Crystal; Symmetry; Case; Functional; Remark; Result
Zn₃HgCdS₅; No. 160; -2.25% biaxial strain in (112̄0), no Poisson relaxation; SevenNet-0 (machine-learned potential); -; "E_strained − E_unstrained 10.49 meV/atom; half-trace of the in-plane stress tensor (compression negative) -3.441 GPa"
Fe4Co3Pd; Im-3m; +3% uniaxial strain along [111], other dimensions held; EAM (force field); -; "E_strained − E_unstrained 10.11 meV/atom; uniaxial stress σ (positive in tension) 8.625 GPa"
MoN; P63/mmc; +0.8% biaxial strain in the (0001) plane; PET-OMat-S (machine-learned potential); -; "E_strained − E_unstrained 2.718 meV/atom; half-trace of the in-plane stress tensor (compression negative) 5.342 GPa"
Ti₃Sr₂BaO₉; No. 65; biaxially strained by +2% in the (001) plane; MACE-MPA-0 (machine-learned potential); -; "E_strained − E_unstrained 9.802 meV/atom; half-trace of the in-plane stress tensor (compression negative) 6.013 GPa"
rutile VO₂; -; biaxially strained by +0.8% in the (100) plane; SevenNet-0 (machine-learned potential); -; "E_strained − E_unstrained 1.937 meV/atom; half-trace of the in-plane stress tensor (compression negative) 0.958 GPa"
tetragonal TiBaO₃; -; under uniaxial strain of -0.5% in the [001] direction; rigid-ion Morse (force field); doubtful; "E_strained − E_unstrained 0.130 meV/atom; uniaxial stress σ (positive in tension) -0.667 GPa"
SnCs₂I₆ double perovskite; -; biaxially strained by -2% in the (001) plane; PET-MAD-S 1.6+D3(BJ) (machine-learned potential); -; "E_strained − E_unstrained 2.131 meV/atom; half-trace of the in-plane stress tensor (compression negative) -0.438 GPa"
Cu₃AgCo₄; No. 139; under uniaxial strain of +0.8% in the [001] direction; SevenNet-l3i5 (machine-learned potential); -; "E_strained − E_unstrained 0.322 meV/atom; uniaxial stress σ (positive in tension) 1.063 GPa"
ZnCdPb₆Se₈; No. 10; +3% biaxial strain in (001), no Poisson relaxation; DFT (PBE); -; "E_strained − E_unstrained 11.67 meV/atom; half-trace of the in-plane stress tensor (compression negative) 2.038 GPa"
W3MoGe3Si5; Cm; +1.6% uniaxial strain along [001]; CHGNet 0.3.0 (machine-learned potential); -; "E_strained − E_unstrained 0.451 meV/atom; uniaxial stress σ (positive in tension) 0.852 GPa"
Zr₂PbSnO₆; No. 25; uniaxial ε_[010] = +1.5%, ε⊥ = 0; SevenNet-l3i5 (machine-learned potential); -; "E_strained − E_unstrained 2.079 meV/atom; uniaxial stress σ (positive in tension) 2.880 GPa"
PtSe₂; -; isolated sheet, in-plane uniaxial ε = +1%, ⊥ shortest lattice translation; DFT-LDA; -; "E_strained − E_unstrained 0.826 meV/atom; uniaxial membrane stress (negative in compression) 0.671 N/m"
δ-HfN; -; biaxially strained by +3% in the (001) plane; r2SCAN meta-GGA; doubtful; E_strained − E_unstrained 38.52 meV/atom
ZnTe; F-43m; +2.25% biaxial strain in the (001) plane, other dimensions held; DFT (PBEsol); -; "E_strained − E_unstrained 8.803 meV/atom; half-trace of the in-plane stress tensor (compression negative) 2.253 GPa"
4H-Ag; P63/mmc; +1.5% uniaxial strain along [1-100], other dimensions held; EAM (force field); -; "E_strained − E_unstrained 1.704 meV/atom; uniaxial stress σ (positive in tension) 2.100 GPa"
NiCoO₂; No. 10; biaxially strained by -1.2% in the (001) plane; SevenNet-l3i5 (machine-learned potential); doubtful: it relaxed to a cell whose proportions differ from the given one's by over 8%; "E_strained − E_unstrained 2.437 meV/atom; half-trace of the in-plane stress tensor (compression negative) -3.512 GPa"
ordered GaP₀.₇₅As₀.₂₅; No. 115; biaxially strained by -0.8% in the (001) plane; GFN1-xTB (tight binding); -; "E_strained − E_unstrained 0.948 meV/atom; half-trace of the in-plane stress tensor (compression negative) -0.837 GPa"
InCo₄Fe₂Sb; No. 166; under +2.25% shear between [112̄0] and [11̄00]; MACE-MPA-0 (machine-learned potential); -; "E_strained − E_unstrained 1.729 meV/atom; shearing stress (τ) 1.856 GPa"
Al2NP; P3m1; -2% biaxial strain in the (0001) plane; PET-MAD-S 1.6 (machine-learned potential); -; "E_strained − E_unstrained 8.958 meV/atom; half-trace of the in-plane stress tensor (compression negative) -4.931 GPa"
cubic TiSrO₃; -; +2.4% biaxial strain in (001), no Poisson relaxation; SevenNet-l3i5 (machine-learned potential); -; "E_strained − E_unstrained 16.45 meV/atom; half-trace of the in-plane stress tensor (compression negative) 8.477 GPa"
CdCsClI₂; No. 47; biaxially strained by +1% in the (010) plane; DFT (PBE); -; "E_strained − E_unstrained 0.611 meV/atom; half-trace of the in-plane stress tensor (compression negative) 0.307 GPa"
CrAgSeTe; No. 160; biaxially strained by +3% in the (0001) plane; MACE-MPA-0 (machine-learned potential); -; "E_strained − E_unstrained 10.54 meV/atom; half-trace of the in-plane stress tensor (compression negative) 2.014 GPa"
Ba3BPO7; P63mc; +1.5% uniaxial strain along [0001]; DFT (PBE); -; "E_strained − E_unstrained 1.054 meV/atom; uniaxial stress σ (positive in tension) 1.332 GPa"
ordered Zr₀.₅Ti₀.₅O₂; No. 12; biaxially strained by -0.5% in the (001) plane; PET-MAD-S 1.6+D3(BJ) (machine-learned potential); -; "E_strained − E_unstrained 0.504 meV/atom; half-trace of the in-plane stress tensor (compression negative) -1.256 GPa"